Computed values

Within WC, tetragonal Ru2LaKO6 in No. 123 is found to have a density of states N(E) averaged over approximately E_F ± 0.2 eV of 0.679 states/eV per atom. Within r2SCAN meta-GGA, monoclinic WNbGe2Si2 in No. 12 (pressurized to 10 GPa) is found to have a density of states N(E) averaged over approximately E_F ± 0.2 eV of 0.232 states/eV per atom. Hf2ZrS4Te2 in P3m1 was studied in HSE06+D3(BJ), where its density of states N(E) averaged over approximately E_F ± 0.2 eV equals 0.124 states/eV per atom. Nb6MoPd in Cmmm was studied in SCAN, where its density of states N(E) averaged over approximately E_F ± 0.2 eV equals 0.736 states/eV per atom. hexagonal AuMgB4 in No. 191 was studied in LDA (VWN), where its density of states N(E) averaged over approximately E_F ± 0.2 eV equals 0.297 states/eV per atom. Within HSEsol, trigonal InTe2 in No. 164 ((10-10) biaxial strain, ε = +0.5%) is found to have a density of states N(E) averaged over approximately E_F ± 0.2 eV of 0.507 states/eV per atom and a mean Fermi velocity ⟨v_F⟩ of 8.203 10⁵ m/s. tetragonal SiNbO4 in No. 119 was studied in EV93, where its density of states N(E) averaged over approximately E_F ± 0.2 eV equals 0.583 states/eV per atom. Within DFT (PBEsol), trigonal WTiN2 in No. 156 (+0.8% axial strain in the [1-100] direction) is found to have a density of states N(E) averaged over approximately E_F ± 0.2 eV of 0.608 states/eV per atom, an energy relative to the unstrained structure of 0.316 meV per atom and an axial stress under uniaxial loading (tensile positive) of 1.202 GPa. trigonal Pb2V6O in No. 164 was studied in r2SCAN meta-GGA, where its density of states N(E) averaged over approximately E_F ± 0.2 eV equals 0.599 states/eV per atom. Within HISS+SOC, 2H-TaS2 in No. 194 is found to have a density of states N(E) averaged over approximately E_F ± 0.2 eV of 0.496 states/eV per atom. tetragonal SnLa3N2 in No. 139 (pressurized to 3 GPa) was studied in BEEF-vdW, where its density of states N(E) averaged over approximately E_F ± 0.2 eV equals 0.564 states/eV per atom. rock-salt InAs in Fm-3m (at 4 GPa) was studied in HSE06 hybrid DFT, where its density of states N(E) averaged over approximately E_F ± 0.2 eV equals 0.432 states/eV per atom and its mean Fermi velocity ⟨v_F⟩ equals 9.847 10⁵ m/s. tetragonal Pt3Nb in No. 139 ((001) biaxial strain, ε = -1.2%) was studied in r2SCAN meta-GGA (remark: doubtful: the average over energy may be far from the value at the Fermi level itself, and can even change the other way), where its density of states N(E) averaged over approximately E_F ± 0.2 eV equals 0.491 states/eV per atom. tetragonal ordered LaIr2Ge0.5Si1.5 in No. 115 was studied in AM05 (remark: doubtful), where its density of states N(E) averaged over approximately E_F ± 0.2 eV equals 0.577 states/eV per atom. Within HISS, tetragonal NiHf4Ta5 in No. 123 is found to have a density of states N(E) averaged over approximately E_F ± 0.2 eV of 0.794 states/eV per atom. Within DFT (PBEsol), Al2NiAg3 in C2/m is found to have a density of states N(E) averaged over approximately E_F ± 0.2 eV of 0.331 states/eV per atom. orthorhombic W3Ta2C2N3 in No. 38 ((010) biaxial strain, ε = -1.5%) was studied in optB88-vdW, where its density of states N(E) averaged over approximately E_F ± 0.2 eV equals 0.193 states/eV per atom. Within DFT-LDA, monoclinic Au5Pd in No. 12 is found to have a density of states N(E) averaged over approximately E_F ± 0.2 eV of 0.299 states/eV per atom. Within HSE06 hybrid DFT, tetragonal GaZnCu2Te4 in No. 82 (+1% axial strain in the [100] direction) is found to have a density of states N(E) averaged over approximately E_F ± 0.2 eV of 0.411 states/eV per atom, an energy relative to the unstrained structure of 0.370 meV per atom and an axial stress under uniaxial loading (tensile positive) of 0.485 GPa. YZrFeGe2 in C2/m was studied in HSE06 hybrid DFT, where its density of states N(E) averaged over approximately E_F ± 0.2 eV equals 0.439 states/eV per atom. tetragonal Au6PtAg in No. 139 ((110) biaxial strain, ε = +2.25%) was studied in WC (remark: doubtful), where its density of states N(E) averaged over approximately E_F ± 0.2 eV equals 0.307 states/eV per atom. Within r2SCAN meta-GGA, inverse perovskite InSc3N (pressurized to 1.5 GPa) is found to have a density of states N(E) averaged over approximately E_F ± 0.2 eV of 0.472 states/eV per atom. ZrTiCo2 in Fm-3m (-0.8% biaxial strain in the (111) plane) was studied in r2SCAN meta-GGA, where its density of states N(E) averaged over approximately E_F ± 0.2 eV equals 0.593 states/eV per atom, its mean Fermi velocity ⟨v_F⟩ equals 3.544 10⁵ m/s, its spin polarisation of the electronic states near the Fermi level equals 55.52 %, its maximum local spin moment equals 1.427 μB, its energy relative to the unstrained structure equals 1.614 meV per atom and its average in-plane normal stress (+ tensile, − compressive) equals -1.900 GPa. NbMoRuPt in F-43m was studied in WC, where its density of states N(E) averaged over approximately E_F ± 0.2 eV equals 1.103 states/eV per atom and its mean Fermi velocity ⟨v_F⟩ equals 3.246 10⁵ m/s.